First-principles data

Compound & Method & Shortest C–Rh bond length between adsorbate and surface [angstrom] & C–C bond distance in the adsorbate [angstrom] & C–O bond length in the adsorbate [angstrom] & O–H bond length in the adsorbate [angstrom] \\
\hline
CCOH/Rh(211) & rev-vdW-DF2 & 2.01 & 1.44 & 1.36 & 0.98 \\